## a-In–Ga–Zn–O with cation ratio In:Ga:Zn = 1:3:2, Zn atom (bonded to 4 O; 2.82 Å from the defect) at interstitial H (charge +1; as a hydroxyl; nearest metals Zn at 2.4 Å, Zn at 2.5 Å, In at 2.6 Å, Ga at 2.6 Å and In at 2.7 Å)
LAK on r²SCAN geometries results
remark: such values missed their lab check; a learned potential made the glass
⁶⁷Zn NMR quadrupolar coupling parameter C_Q: 23.5 MHz

## YNi2Si2 (No. 139), geometry optimized at the r²SCAN level
HSE06 results
ballistic conductance per unit area across the (001) plane: 0.830 ×10¹⁵ S/m²
ballistic conductance per unit area across the (100) plane: 0.664 ×10¹⁵ S/m²
ballistic conductance per unit area across the (110) plane: 0.635 ×10¹⁵ S/m²
ballistic conductance per unit area across the (101) plane: 0.715 ×10¹⁵ S/m²
ballistic conductance per unit area across the (111) plane: 0.665 ×10¹⁵ S/m²